Simulation summary

| Formula | Space group | Method | D(EF) [per eV per atom] |
|---|---|---|---|
| Ba6Rh2PdAu | R3 | DFT-r2SCAN | 0.66 |
| dinickel germanide | P4/nmm | DFT-r2SCAN | 0.26 |
| BaMgRhAl2 | P4/mmm | DFT-r2SCAN | 0.36 |
| Y6GeTe2Se3 | C2/m | r²SCAN+rVV10 | 0.38 |